DFT results

formula & space group & system & theory & median mean free path (MFP) of heat-conducting phonons [nm] & median group velocity vg of the heat carriers [km s⁻¹] & median phonon scattering time for heat-carrying modes [ps] \\
\hline
InPS4 & I-4 & at 600 K & r2SCAN & 19 & 2.0 & 8.6 \\
tetragonal Mg2CoH5 & - & T/K = 300 & r2SCAN & 26 & 4.1 & 5.5 \\
jeppeite (K2Ti6O13) & C2/m & T/K = 600 & r2SCAN & 7.8 & 3.4 & 2.1 \\
Zn2GeSiN4 & I-4 & T/K = 300 & r2SCAN & 410 & 4.5 & 85 \\
LuCuO2 & R-3m & at 600 K & r2SCAN & 57 & 2.8 & 18 \\
Mg2TeS & R3m & T/K = 600 & r2SCAN+rVV10 & 22 & 2.3 & 11 \\
SrPdVO5 (strontium palladium vanadium oxide) & P-1 & T/K = 600 & r2SCAN & 9.7 & 2.8 & 3.2 \\
K2LiAlH6 & R-3m & at 300 K & r2SCAN & 54 & 3.5 & 14 \\
TaO2 (tantalum oxide) & I41/a & T/K = 600 & r2SCAN & 18 & 2.7 & 5.7 \\
Ag2Al2Te3Se & C2 & at 300 K & r2SCAN+rVV10 & 28 & 1.6 & 19 \\
Ag2ZnSnTe4 & I-4 & at 300 K & r2SCAN+rVV10 & 69 & 1.5 & 51 \\
Ge3O4 & Pbam & T/K = 300 & r2SCAN & 39 & 3.0 & 12 \\
Cs3SbS4 & Pnma & T/K = 300 & r2SCAN+rVV10 & 5.2 & 1.2 & 4.6 \\
Ba(IO3)2 & C2/c & T/K = 300 & r2SCAN & 11 & 1.8 & 5.5 \\
ScTaO4 (scandium tantalum oxide) & P21/c & T/K = 600 & r2SCAN & 6.9 & 3.2 & 2.2 \\
SrCaCrF7 & Pnma & at 300 K & r2SCAN+U & 4.5 & 1.8 & 1.7 \\
AlB2-type VB2 & P6/mmm & at 300 K & r2SCAN & 340 & 6.3 & 47 \\
Ba2Lu2O5 (barium lutetium oxide) & Ima2 & T/K = 300 & r2SCAN & 46 & 2.3 & 15 \\
SrNiP2O7 & P21/c & at 300 K & r2SCAN+U & 31 & 2.9 & 8.5 \\
VS & Cmcm & at 300 K & r2SCAN & 47 & 3.6 & 12 \\
artroeite (PbAl(OH)2F3) & - & T/K = 300 & r2SCAN+rVV10 & 32 & 2.1 & 13 \\
BaZnTiSe4 (barium zinc titanium selenide) & P4/nbm & T/K = 600 & r2SCAN+rVV10 & 9.2 & 1.7 & 5.5 \\
Na2AgP2O7 & C2/c & T/K = 300 & r2SCAN & 13 & 2.2 & 5.3 \\
rhombohedral Lu6UO12 & - & T/K = 300 & r2SCAN & 81 & 2.6 & 26 \\
cubic PdSe2 & - & T/K = 300 & r2SCAN & 7.0 & 1.8 & 4.0 \\
ZnAl10O16 & R3m & at 600 K & r2SCAN & 39 & 5.0 & 7.1 \\
Ca3SbP & Pnma & T/K = 600 & r2SCAN+rVV10 & 1.6 & 2.0 & 0.92 \\
NiV2O6 & C2/m & at 600 K & r2SCAN+U & 3.2 & 3.5 & 0.95 \\
β-Y2NCl3 & C2/m & T/K = 600 & r2SCAN & 10 & 2.4 & 4.0 \\
DyTaO4 & C2/c & at 600 K & r2SCAN & 8.6 & 2.7 & 3.1 \\
LiInF4 (lithium indium fluoride) & Pbcn & T/K = 300 & r2SCAN & 16 & 2.3 & 6.4 \\
Ba2NbWN5 (barium niobium tungsten nitride) & Cmc21 & T/K = 600 & r2SCAN & 7.1 & 2.2 & 3.4 \\